Calculated properties

At the r2SCAN level, the (110) In₅NiPd₄ surface (P4/mmm) (4.5 Å slab) shows a ⟨d_NN⟩ of 2.746 Å, a z_max − z_min of the slab's atomic positions of 2.598 Å and a separation of the closest pair of atoms of 2.682 Å.
At the r2SCAN level, substitutional palladium on the tin site in α-PbO2-type tin dioxide (on 1 of 8 sublattice sites) shows a substitution energy of 4.60 eV.
At the r2SCAN level, a neutral calcium self-interstitial in Ca₅SbP₂ (I4/mcm) (supercell of 32 atoms) shows a largest atomic shift in the host crystal of 0.865 Å.
According to PBEsol, a neutral niobium-on-ruthenium antisite in PtFeRuNb (Pmmm) (32-atom simulation cell, with respect to the elemental phases) has an E_f of 0.51 eV.